Computed values

formula	space group	case	theory	result	measured
zinc-blende GaP	-	under biaxial strain of +1.2% in the (001) plane	PBE	static dielectric constant 13	unstrained GaP (cubic, F-43m): static permittivity 11.1
Mn<sub>3</sub>Co<sub>3</sub>N<sub>8</sub>	R-3m	-	PBE	density of states within about 0.4 eV of the Fermi energy 0.653 states/eV per atom; spin polarisation of the electronic states near the Fermi level -9.62 %; maximum site-projected spin moment 2.193 Bohr magnetons	-